{"formula": "monoclinic Sc3AsS2Se4", "sg": "Cm", "xc": "HSE06+D3(BJ)", "electron effective mass m* [m_0]": 0.61}